crystal, symmetry, case, theory, remark, result
NaPbO2, P4/mmm, -, MACE-MPA-0 (machine-learned potential), -, bulk modulus B_0 79 GPa
PtSTe, Cm, -1.5% uniaxial strain along [010], GGA-PBEsol, -, longest Te bond length in the first coordination shell 2.669 Å; mean strain normal to the load axis 0.794 %
double perovskite TaLa2LiO6, -, +2% biaxial strain in the (001) plane, GGA-PBEsol, doubtful, directionally averaged hole effective mass (harmonic mean) 1.998 m0
β-MoTe2, -, -1.6% biaxial strain in the (001) plane, DFT-LDA, -, "density of electronic states g(E) within roughly 0.4 eV on either side of the Fermi level 0.368 states/eV per atom; strain energy 4.482 meV atom⁻¹; average in-plane normal stress (+ tensile, − compressive) -1.984 GPa"